Simulation summary

compound  symmetry  case  theory  remark  surface energy [J/m²]
(010)-oriented orthorhombic Al₂PdPt₂Zr₃Mg surface  Amm2, #38  12.4 Å film  DFT-LDA  doubtful: it includes the strain energy of another functional's geometry  2.40